Computed values

crystal & functional & final-state energy relative to the initial state of the hop [eV] & diffusion barrier [eV] \\
\hline
Al hopping along Ge(for Si²⁺)-O-Si²⁺ at a Si(001)/SiO2 interface, model B (across 13: Si-O-Si 143°) & PET-MAD (a learned potential) & 0.911 & 1.51 \\
As hopping along O-Sn(for Si⁴⁺)-O at a Si(001)/SiO2 interface, model A (around 32: Si-O-Si 167° and 165°) & PET-MAD (a learned potential) & -0.0728 & 0.245 \\